DFT results

We ran GFN1-xTB (tight binding) on Pt and found that its C$_{11}$ is 196.9 GPa, its C$_{12}$ is 189.9 GPa and its C$_{44}$ is -15.77 GPa. When it is measured, the C11 is 347 GPa (cubic, single crystal, 298 K), the C12 is 250 GPa (single crystal) and the C44 is 76.5 GPa (fcc).